DFT results

With r²SCAN, we obtain for B5PAs3Sb in R3m (-0.5% biaxial strain in the (0001) plane) a hole mass (harmonic mean over directions) of 0.281 m_e, an energy relative to the unstrained cell of 0.842 meV/atom and a mean in-plane stress, positive in tension of -1.827 GPa.
Calculations on CaB4O7 in Cmcm, #63 (+2.4% (001) biaxial strain) with PBEsol yield a hole mass (harmonic mean over directions) of 2.707 m_e, an energy relative to the unstrained cell of 11.44 meV/atom and a mean in-plane stress, positive in tension of 9.241 GPa.